| compound | symmetry | case | functional | remark | result |
|---|---|---|---|---|---|
| orthorhombic MnIn2SbO8 | Cmmm, no. 65 | - | DFT (r2SCAN) | - | spin wave stiffness 177 meV Å²; exchange stiffness 1.0 pJ/m |
| hexagonal Zr6FeSi2 | P-62m, no. 189 | - | r2SCAN with spin–orbit coupling | - | magnetic anisotropy constant 0.066 MJ/m³; magnetic anisotropy energy 0.072 meV per magnetic atom |
| triclinic ZnInAlTeSe3 | P1, no. 1 | - | r2SCAN+rVV10 | - | rms displacement along one axis at 298 K (Zn) 0.122 Å; rms displacement along one axis at 298 K (In) 0.114 Å; rms displacement along one axis at 298 K (Al) 0.106 Å; rms displacement along one axis at 298 K (Te) 0.106 Å; rms displacement along one axis at 298 K (Se) 0.108 Å |
| monoclinic RbAu(IO3)4 | C2, no. 5 | - | DFT (r2SCAN) | - | rms displacement along one axis at 0 K (Rb) 0.053 Å; rms displacement along one axis at 0 K (Au) 0.033 Å; rms displacement along one axis at 0 K (I) 0.038 Å; rms displacement along one axis at 0 K (O) 0.067 Å |
| orthorhombic La3GaN | Cmcm, no. 63 | - | r2SCAN+rVV10 | - | energy above hull 52 meV/atom; cohesive energy 5.03 eV/atom; states at Fermi level 0.61 per eV per atom; unenhanced Sommerfeld coefficient 7.15 mJ/(mol K²); density 6.52 g/cm³ |
| rhombohedral Ca2NiIr | R3m, no. 160 | - | r2SCAN+rVV10 | - | quadrupole coupling size (Ir) 177 MHz; highest NQR line (Ir) 88.6 MHz |
| monoclinic RbHgFe2Cl8 | C2/m, no. 12 | - | r2SCAN+U+rVV10 | - | quadrupole coupling size (Hg) 78.3 MHz; highest NQR line (Hg) 41.6 MHz |
| CdS2O7 | P21/c | at 300 K | DFT (r2SCAN) | - | median lifetime (heat carriers) 6.9 ps |
| Ca3Ni7Cu2 | R-3m | - | r2SCAN with spin–orbit coupling | - | magnetic anisotropy constant -0.062 MJ/m³; magnetic anisotropy energy -0.0095 meV per magnetic atom |
| hexagonal Y3Pd2Au3 | P-62m, no. 189 | 197Au Mössbauer parameters | DFT (r2SCAN) | - | quadrupole splitting (Au) 3.23 mm/s; field gradient Vzz (Au) 30.2 ×10²¹ V/m²; field gradient's asymmetry (Au) 0.19 |
| hexagonal YMg14Mn | P-6m2, no. 187 | - | r2SCAN with spin–orbit coupling | - | orbital moments (spins along c, Mn) 0.014 μB; orbital moments (spins along a, Y) -0.005 μB; orbital moments (spins along a, Mn) 0.013 μB |
| chalcopyrite copper indium telluride | - | In antisite on the Cu site | hybrid DFT (HSE06) | further charges may be stable | transition level above valence band (+2/0) 0.81 eV; transition level below conduction band (+2/0) 0.22 eV |
| α-quartz SiO2 | P3221 | F on O's site next to N on O's site | hybrid DFT (HSE06) | - | net spin moment (charge -2) 0 μB |
| Ag2CdSnS4 | Pm | - | HSE06 with spin–orbit coupling | - | undoped Seebeck coefficient (third, 300 K) -650 μV/K; undoped Seebeck coefficient (third, 600 K) -325 μV/K; undoped Seebeck coefficient (third, 900 K) -210 μV/K |
| cubic TaFe4Pt | F-43m, no. 216 | - | DFT (r2SCAN) | - | lowest plasmon 16.95 eV |
| rhombohedral Er7IrI12 | R-3, no. 148 | - | r2SCAN+rVV10 | - | field gradient Vzz (Ir) -5.02 ×10²¹ V/m²; field gradient's asymmetry (Ir) 0.00; quadrupole coupling size (Ir) 99.0 MHz; highest NQR line (Ir) 49.5 MHz |
| tetragonal CaLaY2Fe | P4/mmm, no. 123 | - | DFT (r2SCAN) | With all its spins parallel, the crystal lies 7.8 meV per spin above this order in r2SCAN, which is far more than in the model. So its spins don't follow the model, and none of these values can be relied on | mean spins by Hirshfeld partitioning (Fe) 1.33 μB |
| tetragonal Ti4IrSb2 | I4/mcm, no. 140 | - | DFT (r2SCAN) | - | quadrupole coupling size (Ir) 314 MHz; highest NQR line (Ir) 157 MHz |
| Y2SiCl2 | R-3m | - | r2SCAN+rVV10 shifted to the HSE06 gap | - | direct absorption at 589 nm 37 per μm |
| monoclinic TlCuHgS2 | P2/c, no. 13 | - | r2SCAN+rVV10 | - | field gradient Vzz (Hg) -18.1 ×10²¹ V/m²; field gradient's asymmetry (Hg) 0.33; quadrupole coupling size (Hg) 170 MHz; highest NQR line (Hg) 86.2 MHz |
| orthorhombic Mg8PdAu2 | Immm, no. 71 | - | DFT (r2SCAN) | - | field gradient Vzz (Au) -4.00 ×10²¹ V/m²; field gradient's asymmetry (Au) 0.88 |
| monoclinic Ac2FeInO6 | C2/m, no. 12 | - | r2SCAN with spin–orbit coupling | - | magnetic anisotropy constant 0.14 MJ/m³ |
| orthorhombic Y6Cu2Ag | Immm, no. 71 | - | DFT (r2SCAN) | - | states at Fermi level 0.84 per eV per atom; unenhanced Sommerfeld coefficient 17.82 mJ/(mol K²) |
| tetragonal Hf2Cu3Au | P4mm, no. 99 | 197Au Mössbauer parameters | DFT (r2SCAN) | - | quadrupole splitting (Au) -0.41 mm/s; field gradient Vzz (Au) -3.89 ×10²¹ V/m²; field gradient's asymmetry (Au) 0.00 |
| hexagonal SrTa4O11 (11-20) with a cubic argon (111) overlayer | - | - | r2SCAN+rVV10 with HSE06 band edges | - | valence offset (film less substrate) -3.56 eV; conduction offset (film less substrate) 1.95 eV |
| hexagonal Ti6MnGa2 | P-62m, no. 189 | - | DFT (r2SCAN) | - | Curie Weiss temperature -51 K |
| orthorhombic Ba3AlO4 | Pnma, no. 62 | - | hybrid DFT (HSE06) | - | theoretical band gap 1.37 eV |
| Nb3MnRu4 | Pmmm | - | r2SCAN with spin–orbit coupling | - | orbital moments (spins along a, Mn) 0.017 μB; orbital moments (spins along b, Mn) 0.016 μB |
| tetragonal MgRhPtSn | I-4m2, no. 119 | - | DFT (r2SCAN) | - | field gradient Vzz (Pt) 14.2 ×10²¹ V/m²; field gradient's asymmetry (Pt) 0.00 |
| trigonal SrMg2N2 | P-3m1, no. 164 | O incorporated on the N sublattice, at the defect's most favorable μ limit | r2SCAN with HSE06 band edges | - | formation energy with Fermi level at valence band top (charge +1) -0.92 eV |
| tetragonal CuIn2AsS2 | I-4m2, no. 119 | hole-type charge carriers | HSE06 with spin–orbit coupling | - | highest power factor over relaxation time (with a coefficient of at least 100 microvolt per K, 300 K) 15 ×10¹⁰ W/(m K² s) |
| tetragonal TiCr2Al5 | I4/mmm, no. 139 | - | r2SCAN with spin–orbit coupling | - | magnetic anisotropy constant 0.049 MJ/m³; magnetic anisotropy energy 0.018 meV per magnetic atom |